Calculated properties

Formula	Symmetry	System	Theory	Half the trace of the surface stress tensor (tensile positive) [N/m]
B2 TiRu(111) surface	-	outermost layer half a layer of Ru, subsurface Ti	r2SCAN	2.2
AgCoF3(11-20) surface	R-3c, #167	outermost layer 2 F, subsurface F	r²SCAN+U	0.8
cesium silver bismuth bromide(110) surface	Fm-3m, #225	outermost layer half a layer of Br, subsurface Cs2AgBiBr2	r²SCAN+rVV10	0.2
BaPd2P4	I4/mmm	(110) surface, ending in half a plane of Ba over 2 P	r2SCAN	-0.8